DFT results

PBEsol ΔSCF on r²SCAN geometries predicts that Sn on In's site in InGaZnO4 (P2/m) (Ga and Zn ordered in rows, charge +1, on the In site with 6 O at 2.17 to 2.23 Å, atom: In with 6 O at 2.15 to 2.21 Å, 3.3 Å from the defect) (remark: such values missed their lab check, which had only other elements) has an indium 3d core-electron binding energy minus its value at the same site in the defect-free lattice of 0.41 eV and an In 3d binding energy minus its site-averaged value in the defect-free lattice of 0.39 eV.

optB88-vdW//rev-vdW-DF2 gives the elementary step Ru(cyclo[CCH2CH2CHCHCH2CH2CH])(CH2CHCH2)2(ads) → Ru(CH2CHCH2)2(ads) + cyclo[CCH2CH2CHCHCH2CH2CH](ads) on the Ru(0001) surface (remark: the same calculation in rev-vdW-DF2 missed its lab check; the barrier may be far too high, as the path may not begin at the reactant's lowest pose) an E_TS − E_IS, with the adsorbed reactant as initial state of 0.69 eV.

ωB97M-V/SMD//B3LYP-D4 with no outer waters predicts that aqueous [Ru(C6H4O2)(H2O)4] (octahedral, singlet, ligand bound by 2 phenolic O; ligand, in any protonation state: catecholate) has an IAO charge on Ru of 0.87 e, an intrinsic atomic orbital charge on the catecholate ligand of -1.45 e, a mean IAO charge of the aqua ligands of 0.15 e and a partial charge on the most positive H atom from intrinsic atomic orbital analysis of 0.431 e.

r²SCAN+rVV10 predicts that the band of the Ge-H stretch of GeH bonded to Ge and two Si (2 modes per cell) at the reacting site after the step Cl* + H* → HCl(g) (with one atom from each of two neighbouring top atoms that aren't dimerised (GeH-Cl and GeH-H); each site atom also has an outer H) on otherwise H-covered Si(001)-2×1 (2.4 nm² cell) (remark: not checked against measurements; this method's intensities are noisy on Si and Ge, and weak ones by twofold or more; the product may have lower forms) has an IR intensity per cell with the field normal to the surface of 53 km/mol.